First-principles data

The reaction O-H* + HfCl4 → O-HfCl3* + HCl at a full inhibitor layer of methanethiol (bound by MeSH + OH* → CH3S* + H2O; 3.3 per nm²), less one molecule per cell, on amorphous HfO2 surface bearing 6.7 OH groups per nm² (in-plane cell area 1.19 nm², pressure of the gas 10 Pa) was studied in transition-state theory on optB88-vdW//r²SCAN+rVV10 (remark: not checked against measurements; from a constrained structure, not a true saddle; one patch of a glass that a learned potential made; with estimated vibrations), where its log10(net TOF / s⁻¹) at 150 °C, without competing reactions equals 1.3, its log10(net TOF / s⁻¹) at 250 °C, without competing reactions equals 3.4 and its log10(net TOF / s⁻¹) at 350 °C, without competing reactions equals 3.5.